formula & space group & functional & remark & result \\
\hline
monoclinic LaNbS4 & P2/c & DFT-r2SCAN & doubtful & hole conductivity effective mass (directional harmonic mean) 0.619 m₀ \\
orthorhombic GaAlBSb3 & C2221 & DFT (LDA) & - & hole conductivity effective mass (directional harmonic mean) 0.164 m₀ \\
Be4Te3S & Pm & r2SCAN+D3(BJ) & - & hole conductivity effective mass (directional harmonic mean) 0.347 m₀; ω_max(Γ) of the simulation cell 572.9 cm⁻¹; energy of mixing ΔE_mix (reference states: BeTe and BeS, both in space group R-3m) 47.97 meV per atom \\
Rb2Li2ZrTe4 & C222 & WC & - & hole conductivity effective mass (directional harmonic mean) 0.623 m₀ \\
monoclinic LaYPd2O5 & Pm & SCAN+rVV10 & doubtful & hole conductivity effective mass (directional harmonic mean) 4.288 m₀ \\
orthorhombic LaSbO4 & Cmmm & DFT-PBEsol & - & hole conductivity effective mass (directional harmonic mean) 1.048 m₀; isotropic shear modulus μ (Hill approximation) 54.37 GPa; Young's modulus E in the Hill approximation 145.4 GPa; ν (Hill average) 0.337; longitudinal wave velocity of the polycrystalline aggregate 6.039 km/s \\
Sn2Ge3S2Se3 & R3m & DFT-HSE06 & doubtful: the gap is so narrow that the bands may be inverted & hole conductivity effective mass (directional harmonic mean) 0.363 m₀ \\
rhombohedral BaSrNBr & R3m & DFT-HSE06 & doubtful & hole conductivity effective mass (directional harmonic mean) 6.753 m₀ \\
monoclinic ordered GaAlTe2.5S0.5 & Cm & r2SCAN+D3(BJ) & - & hole conductivity effective mass (directional harmonic mean) 0.554 m₀; energy of mixing ΔE_mix (reference states: GaAlS3 and GaAlTe3, both in space group Cmc21) 40.56 meV per atom \\
monoclinic Cu2ZnI3Cl & Cm & DFT-HSE06 & - & hole conductivity effective mass (directional harmonic mean) 0.734 m₀; energy of mixing ΔE_mix (reference states: Cu2ZnI4 and Cu2ZnCl4, both in space group P-42m) 12.15 meV per atom \\
orthorhombic ordered Ga0.5Al0.5Sb & Pmm2 & AM05 & - & hole conductivity effective mass (directional harmonic mean) 0.103 m₀ \\
monoclinic NaSbTi2O6 & C2/m & DFT-r2SCAN & - & hole conductivity effective mass (directional harmonic mean) 1.208 m₀ \\
NaAlS2 & P-3m1 & WC+SOC & doubtful & hole conductivity effective mass (directional harmonic mean) 0.774 m₀ \\
Sb4Se3 & Pnma & r2SCAN+D3(BJ) & - & hole conductivity effective mass (directional harmonic mean) 0.426 m₀ \\
LuSc2AlO6 & R3 & DFT-PBEsol & - & hole conductivity effective mass (directional harmonic mean) 1.947 m₀; isotropic shear modulus μ (Hill approximation) 85.22 GPa; Young's modulus E in the Hill approximation 222.3 GPa; elastic stiffness constant C11 331.0 GPa; elastic stiffness constant C12 159.9 GPa; elastic stiffness constant C13 119.5 GPa \\
hexagonal InGaYP3 & P63mc & DFT-PBEsol & - & hole conductivity effective mass (directional harmonic mean) 0.300 m₀ \\
rhombohedral Na2RbRhCl6 & R3 & mBEEF & doubtful & hole conductivity effective mass (directional harmonic mean) 4.644 m₀ \\
triclinic AgCuGa2SeSTe2 & P1 & HISS & - & hole conductivity effective mass (directional harmonic mean) 0.291 m₀; isotropic shear modulus μ (Hill approximation) 24.75 GPa; Young's modulus E in the Hill approximation 64.74 GPa; ω_max(Γ) of the simulation cell 334.3 cm⁻¹; energy of mixing ΔE_mix (reference states: AgCuGa2Se2Te2 and AgCuGa2S2Te2, both in space group C2) -0.808 meV per atom; ν (Hill average) 0.308 \\
tetragonal Cu2ZnHfSe4 & I-42m & DFT-r2SCAN & doubtful & hole conductivity effective mass (directional harmonic mean) 1.604 m₀ \\
tetragonal Tl2HSBr & P4mm & DFT-PBEsol & - & hole conductivity effective mass (directional harmonic mean) 0.291 m₀ \\
tetragonal ordered Sc0.25Ga0.5Al0.25N & I-4 & r2SCAN+rVV10 & - & hole conductivity effective mass (directional harmonic mean) 2.624 m₀ \\
orthorhombic Ti3Pt3PbSi2 & Imm2 & DFT-PBEsol & - & hole conductivity effective mass (directional harmonic mean) 0.742 m₀; isotropic shear modulus μ (Hill approximation) 64.91 GPa; Young's modulus E in the Hill approximation 171.7 GPa; ν (Hill average) 0.322; longitudinal wave velocity of the polycrystalline aggregate 4.910 km/s \\
orthorhombic ordered BaSe0.75Te0.25 & Pmmm & optB88-vdW & - & hole conductivity effective mass (directional harmonic mean) 0.460 m₀ \\
monoclinic ordered Mg0.25Hg0.75Te0.25Se0.75 & Cm & DFT-r2SCAN & doubtful: the gap is so narrow that the bands may be inverted & hole conductivity effective mass (directional harmonic mean) 0.109 m₀ \\
trigonal Hg2Mg4S3Se3 & P3m1 & DFT-PBEsol & - & hole conductivity effective mass (directional harmonic mean) 0.309 m₀; isotropic shear modulus μ (Hill approximation) 15.62 GPa; Young's modulus E in the Hill approximation 42.66 GPa; elastic stiffness constant C11 77.01 GPa; elastic stiffness constant C12 47.24 GPa \\
Na2YInO4 & P2/m & DFT-HSE06 & doubtful & hole conductivity effective mass (directional harmonic mean) 1.255 m₀ \\
monoclinic ordered Cs0.5K0.5InO & Cm & DFT-PBEsol & - & hole conductivity effective mass (directional harmonic mean) 1.123 m₀; isotropic shear modulus μ (Hill approximation) 13.52 GPa; Young's modulus E in the Hill approximation 34.01 GPa; ν (Hill average) 0.258; longitudinal wave velocity of the polycrystalline aggregate 2.933 km/s \\
orthorhombic ordered TiPtSn0.75Si0.25 & Amm2 & DFT-r2SCAN & - & hole conductivity effective mass (directional harmonic mean) 0.788 m₀ \\
cubic ordered Mg0.75Cd0.25O & P-43m & vdW-DF3-opt1 & - & hole conductivity effective mass (directional harmonic mean) 1.471 m₀; isotropic shear modulus μ (Hill approximation) 37.26 GPa; Young's modulus E in the Hill approximation 101.0 GPa; elastic stiffness constant C11 139.1 GPa; elastic stiffness constant C12 104.1 GPa \\
rhombohedral Ba2SrH3O3Br3 & R3 & DFT-PBEsol & - & hole conductivity effective mass (directional harmonic mean) 1.198 m₀; isotropic shear modulus μ (Hill approximation) 11.31 GPa; Young's modulus E in the Hill approximation 30.54 GPa; ω_max(Γ) of the simulation cell 3587 cm⁻¹; energy of mixing ΔE_mix (reference states: SrHOBr and BaHOBr, both in space group P3m1) -2.957 meV per atom; ν (Hill average) 0.350 \\
Cu2ZnI4 & I-42m & DFT-r2SCAN & - & hole conductivity effective mass (directional harmonic mean) 0.698 m₀ \\
monoclinic Rb2NaInI3Cl & Pm & DFT-r2SCAN & - & hole conductivity effective mass (directional harmonic mean) 1.190 m₀; ω_max(Γ) of the simulation cell 148.7 cm⁻¹ \\